Calculated properties

methyl-terminated amorphous SiO$_{2}$ with residual OH (2.8 Si-CH$_{3}$ and 1.4 OH per nm²), a model of SiOCH, reaction O-H* + Ru(dmbd)(CO)3 → O-Ru(CO)3(dmbd·H)* (Ru(dmbd)(CO)3 = tricarbonyl(2,3-dimethylbutadiene)ruthenium), supercell area of 1.45 nm²; optB88-vdW//r²SCAN+rVV10 (remark: r2SCAN+rVV10 missed its lab check on barriers; a lower path may exist; one patch of a glass that a learned potential made; the slab may have a lower form); barrier height measured from the adsorbed state 1.19 eV; apparent activation energy relative to the separated reactants 0.30 eV
Si(111), with one H on each top Si atom, etch step (*Si)3SiF + F(g) → (*Si)2SiF2 + *Si• (F• breaking the Si-Si back bond), 1.15 nm² cell; RPBE//r²SCAN+rVV10 (remark: r2SCAN+rVV10 missed its lab check on barriers; a barrierless path may exist; its electronic state is in doubt; semilocal DFT tends to lower or remove radicals' barriers; the etchant has already bound at the start; the saddle may be that of another motion); E$_{TS}$ − E$_{IS}$ 0.51 eV; E$_{TS}$ relative to the separated reactants -2.51 eV